First-principles data

When FePtCu₂ (I4̄m2) is calculated with SevenNet-0 (machine-learned potential), the E_f is -0.06 eV per atom.